1. amorphous GaZnO_x (Ga/Zn = 1/5), Zn atom (bonded to 5 O; 3.14 Å from the defect) at an O vacancy holding one H (charge +1; as H on metal; the missing O was bonded to 4 Zn; nearest metals Zn at 1.9 Å, Zn at 2.0 Å, Zn at 2.0 Å, Zn at 2.4 Å and Zn at 3.1 Å): LAK on r2SCAN geometries (remark: such values missed their lab check; a learned potential made the glass) ⁶⁷Zn C_Q -17.8 MHz